crystal; case; method; remark; result
dissociation of adsorbed SiH2F into adsorbed SiH2 and an adsorbed F atom on Ni-terminated δ-Ni2Si(100) (axes b < a < c); -; RPBE//rev-vdW-DF2; -; E_TS − E_IS, with the adsorbed reactant as initial state 1.32 eV
B4 zinc(II) oxide; hydrogen interstitial paired with an oxygen vacancy, spin state with total moment 0 μB for defect charge +3 and 1 μB for defect charge +2, metastable form of the defect at charge +3; HSE06 hybrid DFT; "one charge is never the lowest (negative U); the pair isn't bound at some charges; one vibration describes it poorly; such values missed their lab check"; "electron–phonon coupling strength (Huang–Rhys factor) in charge state +3, from the geometry of charge state +2 82; effective phonon frequency ħΩ for charge state +3 in the +3/+2 configuration coordinate diagram 13 meV; effective phonon frequency ħΩ for charge state +2 in the +3/+2 configuration coordinate diagram 16 meV"